{"compound": "scandium aluminum nitride ScAl7N8", "space_group": "Cm, No. 8", "system": "interstitial Ni (Ni_i), ordered phase of the alloy", "method": "r2SCAN", "remark": "a lower state may be missing", "μ_Ni in the PAW sphere at defect charge state q = +3 [Bohr magnetons]": 0.69, "μ_Ni in the PAW sphere at defect charge state q = +2 [Bohr magnetons]": 1.34, "μ_Ni in the PAW sphere at defect charge state q = +1 [Bohr magnetons]": 0.81, "μ_Ni in the PAW sphere at defect charge state q = -1 [Bohr magnetons]": 0.16}
{"compound": "Pb2ZrTiO6", "space_group": "R3m", "system": "interstitial Ni", "method": "r2SCAN", "remark": "a lower state may be missing", "μ_Ni in the PAW sphere at defect charge state q = +1 [Bohr magnetons]": 0.89}
{"compound": "indium aluminum nitride InAl7N8", "space_group": "Cm, No. 8", "system": "Ni-on-Al substitution (NiAl), ordered compound, not a random alloy, Wyckoff site 2a, 4 × N at d_avg = 1.91 Å", "method": "r2SCAN", "μ_Ni in the PAW sphere at defect charge state q = +1 [Bohr magnetons]": 1.39, "μ_Ni in the PAW sphere at defect charge state q = 0 [Bohr magnetons]": 1.78, "μ_Ni in the PAW sphere at defect charge state q = -1 [Bohr magnetons]": 1.57, "μ_Ni in the PAW sphere at defect charge state q = -2 [Bohr magnetons]": 0.92}
{"compound": "polar orthorhombic ZrO2", "system": "interstitial Ni (Ni_i)", "method": "r2SCAN", "remark": "a lower state may be missing", "μ_Ni in the PAW sphere at defect charge state q = +3 [Bohr magnetons]": 0.76, "μ_Ni in the PAW sphere at defect charge state q = +2 [Bohr magnetons]": 1.50, "μ_Ni in the PAW sphere at defect charge state q = +1 [Bohr magnetons]": 0.86}